[r2SCAN meta-GGA] N dangling bond (backed by two Si) near the interface of nitrided SiO2 on Si0.75Ge0.25(110) strained to Si, distance from interface 2 into the Si0.75Ge0.25: 0.2 Å (remark: one site in one model; the defect moves or rebonds away from this site; the same calculation in HSE06 failed its lab check on Si and SiC): +1/0 CTL relative to the Si0.75Ge0.25 VBM = 0.13 eV